Calculated properties

We ran DFT-r2SCAN on Sr<sub>3</sub>MnRuO<sub>7</sub> (I4mm, tetragonal) (remark: the magnetic order is undecided) and found that its magnetic moment is 0.00 μB per atom.

We ran DFT-r2SCAN on layered perovskite Li<sub>2</sub>SrTa<sub>2</sub>O<sub>7</sub> (I4/mmm, tetragonal) and found that its crystallographic density D<sub>x</sub> is 6.75 g/cc, its energy relative to the most stable decomposition products is -1 meV per atom and its E<sub>coh</sub> is 6.44 eV per atom.

We ran DFT-r2SCAN on LaPr<sub>3</sub>Co<sub>8</sub>As<sub>8</sub> (P4/mmm, tetragonal) (remark: 4f moments left out; the magnetic order is undecided) and found that its magnetic moment is 0.00 μB per atom.

When a hydrogen interstitial defect in Ba<sub>2</sub>Zn<sub>3</sub>Si (Fmmm, orthorhombic) is calculated with DFT-r2SCAN (remark: in a cell of 12 atoms), the binding energy for single-H insertion is 0.37 eV and the volume occupied by a single inserted H atom is 2.6 Å3.